Q: What does transition-state theory on r2SCAN+rVV10 give for the reaction Hf(NMe2)4 → C8H23HfN4* + H* (by C-H scission, on the surface's metal atoms; Hf(NMe2)4 = tetrakis(dimethylamido)hafnium) at a full inhibitor layer of aniline (bound by aniline → C6H6N* + ½ H2; 3.5 per nm²) on 0.50 ML O/W(110) in the (2×1) phase (3-fold hollow sites) (lateral cell area 1.70 nm², under 10 Pa of gas) (remark: not checked against measurements; with estimated vibrations)?
A: The Arrhenius activation energy for reaction from the adsorbed state (250 °C) is 1.73 eV, the log10(A / s⁻¹) for the reaction from the adsorbed state at 250 °C is 8.1, the decadic logarithm of the rate coefficient in s⁻¹ for reaction out of the adsorbed state at 250 °C is -8.6 and the log10 of the reaction probability per impingement at T = 250 °C is -22.4.

Q: What does optB88-vdW//r2SCAN+rVV10 give for the reaction Ru(CO)3(dmbd·H)* + H2 → RuH(CO)3(dmbd·H)* + H* (with that H on an atom that held the fragment) on TiN(111), with a full layer of O in the places of the next N, and H on one O in three, carrying the product of O-H* + Ru(dmbd)(CO)3 → O-Ru(CO)3(dmbd·H)* (cell footprint 0.93 nm²) (remark: not checked against measurements)?
A: The apparent barrier (transition state vs. separated reactants) is 0.09 eV and the ΔE, separated reactants → adsorbed products is -0.26 eV.

Task: estimate the transition-state theory on optB88-vdW//r2SCAN+rVV10 result for HfCl4 adsorbed on H-terminated Si(110) (one H per top-layer Si atom) (lateral cell area 1.25 nm², under 10 Pa of gas) (remark: not checked against measurements).
Answer: log10 of the equilibrium fractional coverage by the intact molecule at 250 °C, ignoring reactions -8.3

Q: What does transition-state theory on optB88-vdW//r2SCAN+rVV10 give for Mo(CO)6 adsorbed on a full inhibitor layer of trimethoxy(phenyl)silane (bound by SiPh(OMe)3 + H* → SiC8H11O2* + CH4O; 1.8 per nm²), less one molecule per cell, on amorphous Al2O3 with 7.2 OH per nm² (1.11 nm² cell, gas at 10 Pa) (remark: not checked against measurements; one patch of a glass that a learned potential made; the slab has a lower form; with estimated vibrations)?
A: The log10 of the equilibrium fractional coverage by the intact molecule at 250 °C, ignoring reactions is -4.1.